Simulation summary

Within HSE06, MoWTe4 (Cm) is found to have a calculated band-gap energy of 1.12 eV.